DFT results

amorphous SiOC (9 at.% C, no H, modeled as Si₄₂C₁₀O₆₄), one CO molecule, site of lowest insertion energy in one supercell, nearest atom of the unperturbed glass 3.07 Å from its center, tightest contact C–O 2.94 Å by PBE0-D3(BJ) on r²SCAN+rVV10 geometries (remark: not checked against measurements; the glass is a bond-switching model; for the intact gas, which may also react with the glass) → E_sol (vs. free gas, < 0 if bound) -0.33 eV
Ge_i in amorphous Ta₄N₅, initial guess: largest voids, structure relaxed, mean across sites by PBEsol on r²SCAN geometries (remark: not checked against measurements; a learned potential made the glass; the glass settled further at some sites) → formation energy in the Ge-rich limit (bulk Ge reference) 0.77 eV
TiAlN2 in I41/amd, Cu on Ti's site, an ordered alloy by RPBE on r²SCAN geometries (remark: not checked against measurements) → dissolution energy of Cu with elemental bulk Cu and Ti as reference states 4.06 eV
interstitial Ge atom in amorphous hydrogenated silicon nitride, a-SiN:H, containing 20 at.% H, charge state q = 0, lowest-energy site per supercell, averaged over supercells by HSE06 on r²SCAN geometries (remark: not checked against measurements; the glass is a bond-switching model; the guest binds to a flaw of the glass in some cells) → dissolution energy with respect to a free Ge atom -2.18 eV